DFT results

According to PBEsol, LuAgZnP2 (P3m1) has a formation energy of -0.7 eV/atom.
According to rSCAN, Ga2B2N3As (Pmm2) (remark: doubtful: it includes the strain energy of another functional's geometry) has a formation energy of -0.3 eV/atom.
At the r2SCAN+rVV10 level, Zn3GeO4 (Cm) shows a formation energy of -1.5 eV/atom.
According to PBE+U, Cs5Fe3O6 (I-42d) has a formation energy of -1.6 eV/atom.
At the r2SCAN level, In2AlBZrO6 (R3m) (remark: doubtful: it includes the strain energy of another functional's geometry) shows a formation energy of -2.4 eV/atom.
At the PET-MAD-S 1.6 (machine-learned potential) level, Rh2CdGe3 (Fmm2) shows a formation energy of -0.2 eV/atom.
At the PET-OMat-S (machine-learned potential) level, ordered InAs0.2Sb0.8 (R3m) shows a formation energy of -0.1 eV/atom.
According to WC, Ba2ZrTiO6 (P4/mmm) has a formation energy of -3.4 eV/atom.
At the PBEsol level, Ni4MgGe (P-6m2) shows a formation energy of -0.2 eV/atom.
At the PBE+D3(BJ) level, In4Ga2N3As3 (Cm) shows a formation energy of 0.0 eV/atom.
At the PBEsol level, CuTlF4 (R-3m) shows a formation energy of -1.5 eV/atom.
At the PBE level, Ba2BiTaO6 (Pmm2) (remark: doubtful: it includes the strain energy of another functional's geometry) shows a formation energy of -2.4 eV/atom.
At the PBE level, CaLuAl4Ge4 (P2/m) shows a formation energy of -0.4 eV/atom.
According to PBE, Co2CuAs (Pnma) has a formation energy of 0.1 eV/atom.
According to PBE, AuIn2 (P-3m1) (remark: doubtful: it includes the strain energy of another functional's geometry) has a formation energy of -0.1 eV/atom. Experimentally, AuIn2 (Fm-3m) has a formation enthalpy of -18 kcal/mol (298.15 K).
According to vdW-DF-C09, PbSnSSe (Amm2) has a formation energy of -0.6 eV/atom.